Calculated properties

| compound | symmetry | functional | result |
|---|---|---|---|
| hexagonal CrN4V3 | P-6m2, #187 | DFT-PBE | average volume per atom 8.4 Å^3/atom |
| monoclinic NiO3Sc | C2/m, #12 | r2SCAN+U | ρ 4.30 g/cm³ |